First-principles data

β-Ga2O3, vacant O lattice site, neutral defect on the three-coordinate oxygen site (two bonds to tetrahedral gallium), isotropic average
functional: r2SCAN + T-matrix and Boltzmann transport
remark: this method missed its lab check; a lower structure may have been missed; this charge state may not be the stable one
threshold defect concentration (lowering the lattice thermal conductivity at 300 K by 10%): 9e+19 cm⁻³

interstitial O in amorphous In-Ga-Zn oxide (In:Ga:Zn = 5:1:3), at a site where it rests at charge 0 as a peroxide ion, with O bonded to Zn at 2.03 Å, In at 2.18 Å, In at 2.65 Å, and O bonded to In at 2.10 Å, In at 2.16 Å
functional: HSE06 (relaxed in HSE06)
remark: a learned potential made the glass; not checked against measurements, and a related check on crystals missed; one site in one model
effective correlation energy U: -0.43 eV

surface reaction TiI* + H* → Ti* + HI* on the Al-terminated Al3Ti(110) surface
functional: rev-vdW-DF2
remark: this method puts whole depositions too far uphill
reaction energy (each species adsorbed separately): 2.19 eV

ML NbOCl2 (structure type: NbOI2), at +2% strain along the halogen-bridged axis with the other axis held, in a form with no polar shift, on the polar form's lattice
functional: HSE06 on r2SCAN+rVV10 geometries
remark: not checked against measurements
energy relative to the polar form: 73.29 meV per 8-atom cell

amorphous Al2O3 surface bearing 7.2 OH groups per nm², tricarbonyl(cycloheptatriene)molybdenum adsorbed on a full inhibitor layer of acetic acid (bound by AcOH + OH* → C2H3O2* + H2O; 5.4 per nm²), less one molecule per cell,, 10 Pa gas pressure, 1.11 nm² cell
functional: transition-state theory on HSE06-D3(BJ)//r2SCAN+rVV10
remark: not checked against measurements; one patch of a glass that a learned potential made; the reference layer relaxed to a lower form; the slab has a lower form; with estimated vibrations
log10 of the equilibrium fractional coverage by the intact molecule, ignoring reactions (250 °C): -6.1

diamond cubic Si (space group Fd-3m), Te on Si's site next to interstitial O, charge +2, atom: Te with 4 Si at 2.57 to 2.63 Å and 1 O at 3.04 Å, part of the defect
functional: r2SCAN ΔSCF
remark: such values missed their lab check, which had only other elements; one k-point can split like atoms by about 0.3 eV
core-level Te 3d binding-energy shift (relative to Te on Si's site at charge +2): -0.16 eV
initial-state part of the Te 3d shift (relative to Te on Si's site at charge +2): -0.19 eV
final-state (screening) part of the Te 3d shift (relative to Te on Si's site at charge +2): 0.03 eV

amorphous Si3N4 with 4.3 NH2 and 4.3 NH per nm², HfCl4 adsorbed on a full inhibitor layer of butanoic acid (bound by nPrCOOH + NH2* → C4H7O2* + NH3; 4.3 per nm²), less one molecule per cell,, 1.16 nm² cell
functional: transition-state theory on HSE06-D3(BJ)//r2SCAN+rVV10
remark: not checked against measurements; one patch of a glass that a learned potential made; the slab has a lower form; with estimated vibrations
Arrhenius activation energy of molecular desorption (250 °C): 1.63 eV
log10 of the rate constant of molecular desorption in s⁻¹ (150 °C): -1.6
log10 of the rate constant of molecular desorption in s⁻¹ (250 °C): 2.2
log10 of the rate constant of molecular desorption in s⁻¹ (350 °C): 4.7

L12 Ir3Nb, at the r2SCAN equilibrium geometry
functional: LAK + Boltzmann transport with a constant mean free path
remark: not checked against measurements
transverse orbital magnetoresistance Δρ/ρ (averaged over three axes, with field times mean free path at 100 T nm): 0.37 %
transverse orbital magnetoresistance Δρ/ρ (averaged over three axes, with field times mean free path at 1000 T nm): 23 %
longitudinal orbital magnetoresistance Δρ/ρ (averaged over three axes, with field times mean free path at 100 T nm): 0.044 %
longitudinal orbital magnetoresistance Δρ/ρ (averaged over three axes, with field times mean free path at 1000 T nm): 1.1 %

antipolar Pbca phase of ZrO2 with Ni substituted on 6.25% of the cation sites and 3.12% of the O sites vacant for charge compensation, zero pressure, one Zr30Ni2O62 SQS
functional: HSE06 on r2SCAN+rVV10 geometries
remark: not checked against measurements
calculated band gap (counting any defect levels): 4.4 eV

reaction Ru(C2H5)Cp(CO)2* → RuCp(CO)2* + C2H5* on Ru(0001) precovered with 3.1 C2H5 per nm², cell cross-section 1.59 nm^2
functional: harmonic transition-state theory on r2SCAN+rVV10//rev-vdW-DF2
remark: the same calculation in rev-vdW-DF2 missed its lab check on clean surfaces' barriers; the barrier may be too high, as the path starts above the reactants' lowest state; may be too fast, as any rise to the separated fragments isn't counted
log10 of the forward rate constant in s⁻¹ (200 °C): 4.2
log10 of the forward rate constant in s⁻¹ (300 °C): 5.8
log10 of the forward rate constant in s⁻¹ (400 °C): 6.9
log10 of the reaction probability per collision from the gas (300 °C, if the layer doesn't block it): 0.0

V_O defect in the interface region of a-Al2O3 on a-InGaZnO4, 2.5 Å into the amorphous InGaZnO4 from interface 2, total charge +2, reaction: H in the O vacancy + H on a nearby anion → the vacancy + H2
functional: HISS + transition-state theory with a kT/h prefactor
remark: one path at one site in one model; an end point may not be fully relaxed; not checked against measurements
log10 of the zero-point-corrected reverse rate per second (at 125 °C): 4.7
log10 of the zero-point-corrected reverse rate per second (at 400 °C): 8.3

4H-SiC (space group P63mc), interstitial N next to interstitial N, 4H polytype, charge +1, spin 1/2, about C1 symmetry, nucleus: C with 4 Si at 1.79 to 1.91 Å, 2.79 Å from the atom with the most spin
functional: HSE06
remark: this charge is never the stable one
principal ¹³C hyperfine value (smallest in size): 17.0 MHz
principal ¹³C hyperfine value (middle in size): 17.2 MHz
principal ¹³C hyperfine value (largest in size): 27.7 MHz
core-polarization part of the isotropic ¹³C hyperfine coupling: -3.34 MHz

a regular Al-O bond near the interface of Al2O3 on Al0.25Ga0.75N(0001), 1.6 Å into the amorphous Al2O3 from interface 1, the Ga face, (0001), of Al0.25Ga0.75N against Al2O3, total charge 0, reaction: among the atoms of Al-O + H2O, a step that breaks Ga-O, O-Al, O-Al, Al-O and O-H and forms Ga-O, Al-O, O-H, O-Al, Al-O, Al-O and Al-O
functional: HSE06
remark: one path at one site in one model; a more direct path may be much lower; not checked against measurements
energy of the transition state relative to the neutral site alone and H2O in the gas: 2.19 eV

single Ti atom adsorbed on Ta(110)
functional: transition-state theory on RPBE with r2SCAN+rVV10's prefactor
remark: the same calculation in r2SCAN+rVV10 missed its lab check on barriers; functionals disagree on its spin
rate per path of hopping in the easiest direction (25 °C): 1.4e+08 s⁻¹
rate per path of hopping in the easiest direction (100 °C): 9.7e+08 s⁻¹
rate per path of hopping in the easiest direction (250 °C): 8.7e+09 s⁻¹
rate per path of hopping in the easiest direction (400 °C): 2.9e+10 s⁻¹

dissociative electron capture by VBr to give V + Br⁻ in the gas phase
functional: B2GP-PLYP-D3(BJ)//ωB97X-D3(BJ)
remark: not checked against measurements; a ground state's spin is unsure
thermochemical threshold energy at 0 K: 0.36 eV

a single Cu adatom on Cu(100) with W in a quarter of its top layer
functional: PBEsol
remark: the same calculation in r2SCAN+rVV10 missed its lab check on metal adatoms; the added element's arrangement is assumed
adsorption energy from the free atom (negative if bound): -3.786 eV

non-crystalline In–Ga–Zn oxide with [In]:[Ga]:[Zn] = 3:1:2, In atom (neighbours O at 2.08, 2.11, 2.13, 2.21 and 2.22 Å; H at 2.08 Å; nearest metal Zn at 3.09 Å; 2.08 Å from the defect) at interstitial H (charge 0; as H on metal; nearest metals Zn at 1.9 Å, In at 2.1 Å, In at 2.4 Å, Zn at 2.8 Å and In at 3.3 Å)
functional: HSE06 on r2SCAN geometries
remark: a learned potential made the glass; the structure isn't a minimum in HSE06; this form is never the stable one in HSE06
net s spin on the atom (in its PAW sphere): -0.012 electrons
net p spin on the atom (in its PAW sphere): -0.008 electrons
net d spin on the atom (in its PAW sphere): 0.011 electrons

free-standing wurtzite (P6_3mc) AlN(10-10) slab with 6 cation layers, 2×1 slab, coverage of 2 NH3 per 31 Å² on each face
functional: r2SCAN+rVV10
remark: not checked against measurements
spacing between cation layers 1 and 2 (counted from the surface, mean of both faces): 2.697 Å
spacing between cation layers 2 and 3 (counted from the surface, mean of both faces): 2.688 Å
spacing between cation layers 3 and 4 (counted from the surface, mean of both faces): 2.687 Å

HfO4Zr (space group Pc), O_i-H_i, -3 charge state, polar o-phase, Hf and Zr ordered on alternate (001) planes
functional: r2SCAN
Bader charge of O (mean over 2 atoms 3.5 Å from the defect's centre): -1.34 e
Bader charge of O (one atom 3.7 Å from the defect's centre): -1.33 e
Bader charge of O (one atom 3.9 Å from the defect's centre): -1.35 e
Bader charge of O (one atom 4.3 Å from the defect's centre): -1.30 e

gaseous ZrCl2(NMe2), name: dichloro(dimethylamido)zirconium
functional: ωB97X-D3(BJ)
Hirshfeld charge on the Zr atom: 0.56 e
Hirshfeld charge on each Cl atom: -0.24 e
Hirshfeld charge on the dimethylamido ligand: -0.08 e
Hirshfeld spin population on the Zr atom: 0.95
Hirshfeld spin population on each Cl atom: 0.02
Hirshfeld spin population on the dimethylamido ligand: 0.01

sandwich of non-crystalline Al2O3 between molybdenum (110) slabs enriched in oxygen by 6.2 atoms per nm², O atom (bonded to 3 Al at 1.76 to 1.87 Å; 2.7 Å from the defect's centre; 3.7 Å into the amorphous Al2O3 from the electrode's outer plane) at an O vacancy (1.2 Å outside the electrode's outer plane) in a stack
functional: r2SCAN ΔSCF
remark: atoms' shifts narrowly missed their lab check; one small model of the interface; the stack has a lower, rebuilt form; the oxide's binding energies are probably too high
core-level O 1s binding energy (from the Fermi level, calibrated to one measured line): 531.63 eV

AsLaNiO (space group P4/nmm), at the r2SCAN equilibrium geometry
functional: PBEsol
mean Fermi velocity: 4.87 ×10⁵ m/s

BF(NH2)⁻ + NH2 channel of dissociative attachment to BF(NH2)2 in the gas phase
functional: CCSD(T)//ωB97X-D3(BJ)
remark: not checked against measurements
thermochemical threshold energy at 0 K: 5.07 eV

rutile TiO2 with 2 Ti replaced by Al and 1 oxygen vacancy in a supercell of 16 formula units, one SQS realization, zero-stress geometry, s.g. Cm
functional: r2SCAN+rVV10
remark: not checked against measurements
share of O in the valence band edge: 0.98
share of Ti in the conduction band edge: 0.95